Calculated properties

With sX-LDA, we obtain for C$_{26}$H$_{8}$F$_{4}$N$_{4}$S$_{2}$ [P2$_{1}$/c] (at 0.5 GPa) a calculated E$_{g}$^dir of 0.481 eV.
With DSH, we obtain for α-AlAgO$_{2}$ a calculated E$_{g}$^dir of 5.022 eV and a median energy of optical excitations of 7.332 eV.